First-principles data

According to r2SCAN+rVV10, Y-doped polar orthorhombic ZrO2 (Pca2₁) with Y on 6.25% of cation sites and charge-compensating vacancies on 1.56% of O sites ((001) film, +3% biaxial strain, Zr30Y2O63 SQS cell, single domain, axis 1 = long axis, axis 3 ∥ P (fluorite reference)) (remark: not checked against measurements) has a second-order elastic constant C44 of 72 GPa, a second-order elastic constant C55 of 40 GPa and a second-order elastic constant C66 of 74 GPa.